crystal & symmetry & method & remark & result \\
\hline
ZnHf$_6$Se$_2$ & P$\bar{6}$2m & r²SCAN & - & absorption cross section per unit volume of a small sphere in water from 400 to 700 nm 14 μm²/μm³; absorption cross section per unit volume of a small sphere in water from 700 to 1350 nm 3.6 μm²/μm³ \\
Al$_4$Zn$_2$Sr$_3$ & C2/m & r²SCAN & metallic, and in good metals electrons carry most of the heat & Pugh's ratio B/G 1.32; longitudinal wave speed c$_L$ 4.85 km/s; transverse acoustic velocity 2.98 km/s; average elastic wave velocity v$_m$ 3.29 km/s; Debye characteristic temperature 331 K; theoretical minimum κ$_L$ 0.69 W/m-K \\